Calculations on monoclinic TaZrTe6 (No. 6) with r2SCAN+rVV10 yield a crystal density of 7.62 g/cm3, a signed distance to the hull of all other phases (positive above) of 26 meV atom⁻¹, an atomization energy per atom of 4.23 eV atom⁻¹ and a DOS at the Fermi level of 0.25 per eV per atom.

With r2SCAN+rVV10, we obtain for rhombohedral lutetium oxychloride (No. 166) a crystal density of 6.93 g/cm3, a signed distance to the hull of all other phases (positive above) of -106 meV atom⁻¹ and an atomization energy per atom of 6.37 eV atom⁻¹.

With r2SCAN meta-GGA, we obtain for orthorhombic Cs2TeS2 (No. 44) a crystal density of 4.11 g/cm3, a signed distance to the hull of all other phases (positive above) of 30 meV atom⁻¹ and an atomization energy per atom of 2.89 eV atom⁻¹.

With r2SCAN meta-GGA, we obtain for hexagonal Hg2Th (No. 191) a crystal density of 13.96 g/cm3, a signed distance to the hull of all other phases (positive above) of 30 meV atom⁻¹ and a DOS at the Fermi level of 0.65 per eV per atom.

With r2SCAN+rVV10, we obtain for orthorhombic TaK3Te2Se2 (No. 42) a crystal density of 4.20 g/cm3, a signed distance to the hull of all other phases (positive above) of 3 meV atom⁻¹ and an atomization energy per atom of 3.81 eV atom⁻¹.

With r2SCAN meta-GGA, we obtain for orthorhombic PdSrBaO3 (No. 44) a crystal density of 6.44 g/cm3 and an atomization energy per atom of 4.97 eV atom⁻¹.

With r2SCAN meta-GGA, we obtain for rhombohedral WTl3O3F3 (No. 146) a crystal density of 8.11 g/cm3, a signed distance to the hull of all other phases (positive above) of -12 meV atom⁻¹ and an atomization energy per atom of 4.62 eV atom⁻¹.

Calculations on tetragonal Mn2NaAs2 (No. 139) with r2SCAN meta-GGA yield a crystal density of 4.72 g/cm3, a signed distance to the hull of all other phases (positive above) of 44 meV atom⁻¹, an atomization energy per atom of 3.20 eV atom⁻¹ and a DOS at the Fermi level of 0.18 per eV per atom.

With r2SCAN+rVV10, we obtain for Ba2Pt2I (P63/mmc) a crystal density of 7.95 g/cm3, a signed distance to the hull of all other phases (positive above) of -10 meV atom⁻¹, an atomization energy per atom of 4.88 eV atom⁻¹ and a DOS at the Fermi level of 0.65 per eV per atom.

Calculations on LiMgIrAl (F-43m) with r2SCAN meta-GGA yield a crystal density of 7.20 g/cm3, an atomization energy per atom of 4.09 eV atom⁻¹ and a DOS at the Fermi level of 0.31 per eV per atom.

With r2SCAN meta-GGA, we obtain for LiTl2 (I4/mmm) a crystal density of 9.52 g/cm3, a signed distance to the hull of all other phases (positive above) of 26 meV atom⁻¹, an atomization energy per atom of 2.05 eV atom⁻¹ and a DOS at the Fermi level of 0.34 per eV per atom.

With r2SCAN meta-GGA, we obtain for TlAgHgTe2 (Pnma) a crystal density of 8.26 g/cm3, a signed distance to the hull of all other phases (positive above) of 14 meV atom⁻¹ and an atomization energy per atom of 2.21 eV atom⁻¹.

Calculations on trigonal PtSeS (No. 156) with r2SCAN meta-GGA yield a crystal density of 7.85 g/cm3, a signed distance to the hull of all other phases (positive above) of 13 meV atom⁻¹ and an atomization energy per atom of 4.16 eV atom⁻¹.

Calculations on cubic Sn4Rh4Sr3 (No. 217) with r2SCAN meta-GGA yield a crystal density of 7.15 g/cm3, a signed distance to the hull of all other phases (positive above) of -28 meV atom⁻¹, an atomization energy per atom of 4.36 eV atom⁻¹ and a DOS at the Fermi level of 0.45 per eV per atom.

With r2SCAN meta-GGA, we obtain for trigonal Be2LiK3F8 (No. 164) a crystal density of 2.73 g/cm3 and an atomization energy per atom of 4.67 eV atom⁻¹.

Calculations on tetragonal Ga2Zn2Ca (No. 139) with r2SCAN meta-GGA yield a crystal density of 5.48 g/cm3, an atomization energy per atom of 2.51 eV atom⁻¹ and a DOS at the Fermi level of 0.33 per eV per atom.

When SnB4O7 (β, Pmn21) is measured, the density is 4.44 g/cm³ (calculated from X-ray cell). Calculations on SnB4O7 (P21212) with r2SCAN+rVV10 yield a crystal density of 3.86 g/cm3, a signed distance to the hull of all other phases (positive above) of 54 meV atom⁻¹ and an atomization energy per atom of 6.42 eV atom⁻¹.

With r2SCAN+rVV10, we obtain for orthorhombic Y7C3OI6 (No. 51) a crystal density of 5.10 g/cm3, a signed distance to the hull of all other phases (positive above) of -1 meV atom⁻¹, an atomization energy per atom of 5.32 eV atom⁻¹ and a DOS at the Fermi level of 0.24 per eV per atom.

With r2SCAN meta-GGA, we obtain for orthorhombic Bi2AgSrO6 (No. 65) a crystal density of 7.51 g/cm3, an atomization energy per atom of 3.95 eV atom⁻¹ and a DOS at the Fermi level of 0.27 per eV per atom.

Calculations on inverse perovskite PbSr3O with r2SCAN meta-GGA yield a crystal density of 5.85 g/cm3, a signed distance to the hull of all other phases (positive above) of -46 meV atom⁻¹ and an atomization energy per atom of 3.88 eV atom⁻¹.

Calculations on trigonal calcium monofluorophosphate (No. 164) with r2SCAN meta-GGA yield a crystal density of 2.66 g/cm3 and an atomization energy per atom of 5.54 eV atom⁻¹.

Calculations on trigonal ZrLi2As2 (No. 164) with HSE06 hybrid DFT yield a crystal density of 4.59 g/cm3 and a signed distance to the hull of all other phases (positive above) of -22 meV atom⁻¹.

Calculations on orthorhombic PtNiS2 (No. 53) with r2SCAN meta-GGA yield a crystal density of 7.70 g/cm3 and an atomization energy per atom of 4.55 eV atom⁻¹.

With r2SCAN+rVV10, we obtain for trigonal Y2SiBr2 (No. 164) a crystal density of 4.24 g/cm3 and an atomization energy per atom of 4.90 eV atom⁻¹.

Calculations on hexagonal Nb2Ba4O9 (No. 176) with r2SCAN+rVV10 yield a crystal density of 5.57 g/cm3, a signed distance to the hull of all other phases (positive above) of 9 meV atom⁻¹ and an atomization energy per atom of 6.40 eV atom⁻¹.

With r2SCAN+U, we obtain for rhombohedral Mn2NiLiO6 (No. 146) a crystal density of 4.94 g/cm3.

Calculations on SnGeS2 (Pmc21) with r2SCAN+rVV10 yield a crystal density of 4.68 g/cm3, a signed distance to the hull of all other phases (positive above) of 20 meV atom⁻¹ and an atomization energy per atom of 3.81 eV atom⁻¹.

Calculations on monoclinic TaLiSiO5 (No. 9) with r2SCAN meta-GGA yield a crystal density of 5.15 g/cm3 and an atomization energy per atom of 6.54 eV atom⁻¹.

With rev-vdW-DF2, we obtain for rhombohedral AlBiSr2O6 (No. 148) a crystal density of 6.61 g/cm3 and a signed distance to the hull of all other phases (positive above) of 17 meV atom⁻¹.

With r2SCAN meta-GGA, we obtain for orthorhombic erbium niobate (No. 36) a crystal density of 6.90 g/cm3.

Calculations on hexagonal SnPtNb (No. 186) with r2SCAN meta-GGA yield a crystal density of 12.47 g/cm3, an atomization energy per atom of 5.51 eV atom⁻¹ and a DOS at the Fermi level of 0.79 per eV per atom.

Calculations on rhombohedral TaTiC2 (No. 166) with r2SCAN meta-GGA yield a crystal density of 9.86 g/cm3, an atomization energy per atom of 7.86 eV atom⁻¹ and a DOS at the Fermi level of 0.283 per eV per atom.